Calculated properties

RbKAuSb [P2_1/m, #11]; BEEF-vdW; atomic volume: 38.4 Å^3/atom
LaCdGa2Al [I-4m2]; PET-OMat-S (machine-learned potential) (remark: without LO-TO splitting); maximum zone-center phonon frequency (no LO-TO splitting): 230 cm-1
W2V2Si3Ge [Pm, #6]; HSE06 (remark: doubtful: it includes the strain energy of another functional's geometry); formation energy from the elements: -0.11 eV per atom
Ga3AsSb2 [P3m1], at 6 GPa; HISS+SOC (remark: doubtful); calculated minimum direct energy gap: 0.357 eV
Pb4Bi [P-3m1, #164]; r²SCAN+SOC; atomic volume: 31.6 Å^3/atom
HfSe [P-6m2, #187], lattice parameters set to TiSe values; BEEF-vdW; lowest zone-centre optic mode frequency (negative when imaginary): 256.7 cm-1
BaPb2SrO4 [P4/mmm, #123]; PBEsol (remark: doubtful: the gap is so narrow that the bands may be inverted); electron effective mass m*: 0.09 m₀
WCo3In2 [P4/mmm]; HSE06; lowest zone-centre optic mode frequency (negative when imaginary): 81.11 cm-1
Sc3NiCu2 [Cmmm, #65], pressurized to 4 GPa; r2SCAN; lowest zone-centre optic mode frequency (negative when imaginary): 47.29 cm-1
Ag2ZnPbS4 [I-42m, #121], pressurized to 3 GPa; r2SCAN; lowest zone-centre optic mode frequency (negative when imaginary): 30.50 cm-1
TlZnRhI6 [P312, #149]; revPBE0; elastic constant C33: 13.26 GPa; elastic constant C44: 4.13 GPa; Poisson's ratio (Voigt–Reuss–Hill average): 0.300; polycrystalline longitudinal sound velocity: 2.033 km s⁻¹; isotropic aggregate VS: 1.085 km s⁻¹; Debye temperature (elastic): 105.2 K
BaAuSn2Ge [I4mm]; r²SCAN+SOC (remark: doubtful: it includes the strain energy of another functional's geometry); formation energy from the elements: -0.54 eV per atom
AlSiTe3 [C2/m]; LDA; formation energy from the elements: -0.27 eV per atom
NiCuSb2 [P-3m1, #164], biaxially strained by -2% in the (11-20) plane; HSEsol; D(E) averaged from about 0.2 eV below to about 0.2 eV above EF: 0.268 states/eV per atom; average electron speed at the Fermi level: 9.537 10⁵ m/s; E_strained − E_unstrained: 8.432 meV atom⁻¹; average of the two in-plane principal stresses (tension taken as positive): -3.881 GPa
PbZn3Se3Te [Pmm2, #25]; r²SCAN+rVV10 (remark: doubtful: it includes the strain energy of another functional's geometry); formation energy from the elements: -0.58 eV per atom
Li3ErBi2 [P-3m1, #164]; LDA; D(E) averaged from about 0.2 eV below to about 0.2 eV above EF: 3.091 states/eV per atom; spin polarisation near the Fermi level: -92.94 %; highest spin magnetic moment among all atomic sites: 2.444 μB